Calculated properties

formula & symmetry & system & functional & remark & surface energy [J/m²] & measured \\
\hline
(100) ordered PtGe$_{0.5}$Si$_{0.5}$ surface & Pmn2$_{1}$ & 3.7 Å film & DFT-PBE & - & 0.85 & - \\
(10-10) 1T-platinum ditelluride surface & - & 3.5 Å film & PET-OMat-S (machine-learned potential) & - & 0.26 & - \\
(010) Ti$_{2}$SO surface & Imm2 & 12.2 Å film & DFT-PBEsol & - & 1.15 & - \\
NaTmO2 & I41/amd & (001) surface, 10.3 Å film & DFT-PBE & - & 0.59 & - \\
(110) Ni$_{3}$Fe$_{4}$ surface & C2/m & 7.9 Å film & RPBE & doubtful: it includes the strain energy of another functional's geometry & 2.30 & - \\
(11-20) SnPbSb$_{2}$ surface & R3m & 8.3 Å film & DFT (LDA) & - & 0.42 & - \\
(11-20) ordered Sc$_{0.5}$In$_{0.5}$N surface & R-3m & 9.8 Å film & PET-OMAD-S (machine-learned potential) & - & 2.12 & - \\
(110) ordered W$_{0.8}$Mo$_{0.2}$ surface & C2/m & 12.7 Å film & DFT-r2SCAN & doubtful: it includes the strain energy of another functional's geometry & 3.72 & - \\
(100) Pd$_{2}$SrAs$_{2}$ surface & I4/mmm & 6.5 Å film & DFT-r2SCAN & - & 0.88 & - \\
(101) Cr$_{2}$BaAs$_{2}$ surface & I4/mmm & 3.8 Å film & DFT-PBEsol & not the ground state & 1.09 & - \\
PtNiAl2 & I4/mmm & (100) surface, 6.2 Å film & SevenNet-0 (machine-learned potential) & - & 1.13 & - \\
NbNi2In & P4/mmm & (110) surface, 4.4 Å film & DFT-PBEsol & - & 1.41 & - \\
Ta2O5 & Pmmn & (010) surface, 13.1 Å film & DFT-PBEsol & doubtful: it includes the strain energy of another functional's geometry & 0.86 & - \\
(100) Ca$_{3}$H$_{2}$I$_{4}$ surface & I4/mmm & 4.5 Å film & DFT-PBEsol & - & 0.23 & - \\
(001) rock salt hafnium(III) nitride surface & Fm-3m & 9.1 Å film & PET-OMat-S (machine-learned potential) & - & 1.10 & - \\
(100) ordered InSe$_{0.5}$S$_{0.5}$ surface & Pmn2$_{1}$ & 8.2 Å film & BLYP+D3 & doubtful: it includes the strain energy of another functional's geometry & 0.68 & - \\
ZnSb2O6 & P42/mnm & (001) surface, 9.3 Å film & DFT-PBEsol & - & 2.04 & - \\
(10-10) AgYMg surface & P-62m & 6.5 Å film & optB88-vdW & doubtful: it includes the strain energy of another functional's geometry & 1.34 & - \\
(111) fcc palladium surface & - & 11.4 Å film & PET-OMAD-S (machine-learned potential) & - & 1.54 & Pd (fcc, Fm-3m): mean surface energy 2.1 J/m² \\
(100) AlNaSi surface & P4/nmm & 8.2 Å film & RPBE & doubtful: it includes the strain energy of another functional's geometry & 0.54 & - \\
C54 TiSi2 & Fddd & (001) surface, 12.7 Å film & DFT-PBE & doubtful: it includes the strain energy of another functional's geometry & 1.88 & - \\
(001) face-centered cubic metallic silver surface & - & 6.1 Å film & DFT-PBEsol & - & 1.13 & Ag (Fm-3m): mean surface energy 1.14 J/m² (crystal-vapour) \\
monoclinic ZrO2 & P21/c & (001) surface, 10.4 Å film & DFT-r2SCAN & doubtful: it includes the strain energy of another functional's geometry & 1.55 & ZrO2 (monoclinic, P21/c): mean surface energy 1.9 J/m² (surface enthalpy, derived from experimental data) \\
(11-20) Ca$_{2}$PI surface & R-3m & 17.2 Å film & AM05 & doubtful: it includes the strain energy of another functional's geometry & 0.76 & - \\